Simulation summary

| crystal | symmetry | case | method | result |
|---|---|---|---|---|
| trigonal TiMoS$_2$ | P$\bar{3}$m1, no. 164 | - | DFT (PBE) | bulk modulus 168 GPa |
| tetragonal Be$_{11}$C$_4$N$_2$ | P$\bar{4}$m2, no. 115 | - | r2SCAN+rVV10 | shear modulus 151 GPa; Young's modulus 364 GPa |
| KUO3 | Pm-3m | - | DFT (PBE) | calculated band gap 0.70 eV |
| Na2S | Pmm2 | start: r²SCAN | GW (G₀W₀@r2SCAN) | calculated band gap 3.23 eV |